First-principles data

crystal & system & functional & result \\
\hline
gaseous GeO2⁺ & doublet, cation of: germanium dioxide & ωB97X-D3(BJ) & shortest Ge–O bond length (central atom to ligand) 1.589 Å; center-to-ligand d$_{max}$(Ge–O) 1.722 Å; O–Ge–O angle 180 degrees \\
gaseous Ge(OH)(dmamp)⁺ & doublet, cation of: (1-dimethylamino-2-methyl-2-propoxo)(hydroxo)germanium & ωB97X-D3(BJ) & shortest Ge–O bond length (central atom to ligand) 1.754 Å; center-to-ligand d$_{max}$(Ge–O) 1.760 Å; Ge–N interatomic distance 2.028 Å; θ$_{min}$(N–Ge–O) 91 degrees; widest N–Ge–O angle 102 degrees; O–Ge–O angle 113 degrees \\